* Rb3Ca2H4F3 in Immm: DFT (r2SCAN) energy offset between the first and second valence bands 0.00 eV
* C9H10N4O3 in P-1: r2SCAN+rVV10 energy offset between the first and second valence bands 0.08 eV
* HgAlTeBr in P3m1: r2SCAN+rVV10 energy offset between the first and second valence bands 1.07 eV
* CuAuAl2O4 (copper gold aluminum oxide) in P-6m2: DFT (r2SCAN) energy offset between the first and second valence bands 0.17 eV
* Rb2B10O14(OH)4·H2O in P-1: DFT (r2SCAN) energy offset between the first and second valence bands 0.00 eV
* K5BaNbP4 (potassium barium niobium phosphide) in Cc: r2SCAN+rVV10 energy offset between the first and second valence bands 0.00 eV
* Zn5In2Te8 (zinc indium telluride) in I-4m2: r2SCAN+rVV10 energy offset between the first and second valence bands 0.01 eV
* NaLiS (sodium lithium sulfide) in Pnma: DFT (r2SCAN) energy offset between the first and second valence bands 0.00 eV